Computed values

Within PBEsol, BiInAu4 (space group R3) (ε_[0001] = +3%, uniaxial) is found to have a uniaxial normal stress (compression negative) of 0.910 GPa. Within HSE06, NbCu3Se2S2 (space group Cmm2) (under biaxial strain of -1% in the (001) plane) is found to have a calculated band-gap energy of 2.36 eV. InGa2P3 (space group I-4m2) (+0.75% biaxial strain in the (110) plane) was studied in PBEsol, where its (110) out-of-plane strain equals -0.741 %. delta-WN (space group P-6m2) was studied in PBE, where its lattice parameter along the a axis equals 2.867 Å, its length of lattice vector c equals 2.914 Å, its D_calc equals 15.83 g cm⁻³ and its average nearest-neighbor distance equals 2.205 Å. Measurements on WN (P-6m2) find a = 2.893, c = 2.826 Å (hexagonal, WC type (Bh), possibly oxygen-containing) and a density of 15940 kg/m³ (hexagonal). HgI (space group Pm-3m) was studied in r2SCAN+D3(BJ), where its average DOS within approximately ±0.2 eV of the Fermi level equals 0.328 states/eV per atom, its mean magnitude of the group velocity on the Fermi surface equals 8.647 10⁵ m/s and its relative energy E_rel (reference: I4/mmm structure) equals 284.7 meV atom⁻¹. Within r2SCAN, zinc-blende CdSe (space group F-43m) is found to have a VRH Poisson's ratio of 0.365, an isotropic aggregate VP of 3.624 km s⁻¹, a vt (polycrystal) of 1.669 km s⁻¹ and a θD from elastic constants of 182.7 K. In the lab, CdSe (P63mc) shows a Poisson's ratio of 0.37, a longitudinal speed of sound of 3.86 km/s (300 K), a transverse speed of sound of 1.59 km/s and a Debye temperature of 181 K. B1 HgTe was studied in LDA, where its C44 equals 17.57 GPa, its VRH Poisson's ratio equals 0.342, its isotropic aggregate VP equals 3.085 km s⁻¹, its vt (polycrystal) equals 1.513 km s⁻¹ and its θD from elastic constants equals 169.8 K. In the lab, HgTe (F-43m) shows a Poisson's ratio of 0.35 (290 K, Hill average from single-crystal stiffnesses) and a longitudinal speed of sound of 2.76 km/s (298 K). In the lab, HgTe (cubic, F-43m) shows a Debye temperature of 143 K. InAlGa3Sb5 (space group Pm) (+3% uniaxial strain along [001]) was studied in CHGNet 0.3.0 (machine-learned potential), where its total energy per atom referenced to zero strain equals 1.262 meV atom⁻¹ and its uniaxial normal stress (compression negative) equals 0.520 GPa. Within PBEsol, ordered Ge0.5Si0.5O2 (space group P2_1) (under biaxial strain of -0.75% in the (001) plane) is found to have a directionally averaged hole effective mass (harmonic mean) of 2.599 m_e, a total energy per atom referenced to zero strain of 0.428 meV atom⁻¹ and an average in-plane stress (tensile positive) of -0.365 GPa. ordered Na0.5Li0.5TaO3 (space group R3) was studied in PBEsol (remark: without LO-TO splitting), where its highest optical phonon frequency at Γ equals 784 1/cm. MoP (space group P-6m2) (under biaxial strain of -2% in the (10-10) plane) was studied in PBEsol, where its average DOS within approximately ±0.2 eV of the Fermi level equals 0.413 states/eV per atom and its mean magnitude of the group velocity on the Fermi surface equals 5.957 10⁵ m/s. Within rVV10, Al2Ge2O5 (space group P-3m1) (remark: doubtful: the gap is so narrow that the bands may be crossed or inverted) is found to have a calculated Eg^dir of 0.722 eV. Al2InP3 (space group P3m1) (ε_[1-100] = -1%, uniaxial) was studied in LDA, where its V/N equals 21.7 Å³/atom. Within PET-MAD-S 1.6 (machine-learned potential), WC-type TaAs is found to have a V/N of 17.3 Å³/atom. hcp Cu (space group P6_3/mmc) (ε_[11-20] = +2%, uniaxial) was studied in EAM (force field) (remark: without LO-TO splitting), where its highest optical phonon frequency at Γ equals 255 1/cm. Within PBEsol, RhCo (space group R-3m) is found to have a net magnetic moment μ of 1.14 μ_B/atom. Ti3TaSi4 (space group Pmmm) was studied in PBEsol, where its V/N equals 14.5 Å³/atom. cubic ZrOS was studied in PBEsol (remark: without LO-TO splitting), where its highest optical phonon frequency at Γ equals 584 1/cm. zinc-blende GaSb (space group F-43m) (-2.4% uniaxial strain along [001]) was studied in PET-OMAD-S+D3(BJ) (machine-learned potential), where its wavenumber of the lowest-lying optical phonon at the Brillouin zone centre (negative if imaginary) equals 225.0 1/cm. Within r2SCAN+D3(BJ), SeI2 (space group P4_2/mnm) is found to have a lattice parameter along the a axis of 8.046 Å, a length of lattice vector c of 3.889 Å, a D_calc of 4.390 g cm⁻³ and an average nearest-neighbor distance of 2.803 Å. Within PBEsol, TiSi (space group Cmmm) (under biaxial strain of -4.5% in the (001) plane) is found to have a lattice parameter along the a axis of 3.458 Å, a b-axis lattice constant of 3.927 Å, a length of lattice vector c of 3.945 Å, a D_calc of 4.708 g cm⁻³, an average nearest-neighbor distance of 2.616 Å and a shortest Ti–neighbor distance in the first coordination shell of 2.616 Å. Measurements on unstrained TiSi (orthorhombic, Pnma) find a density of 4.32 g/cm³ (theoretical density). ordered Sn0.5Si0.5C (space group P3m1) was studied in PET-MAD-S 1.6 (machine-learned potential), where its formation energy per atom equals 0.37 eV atom⁻¹. Within PBE, Pt2Si (space group I4/mmm) (ε_[100] = +2.4%, uniaxial) is found to have an average DOS within approximately ±0.2 eV of the Fermi level of 0.266 states/eV per atom and a mean magnitude of the group velocity on the Fermi surface of 9.887 10⁵ m/s. ordered NiGe0.5Si0.5 (space group Pmm2) (under biaxial strain of +2% in the (001) plane) was studied in PET-OMat-S (machine-learned potential), where its V/N equals 12.8 Å³/atom.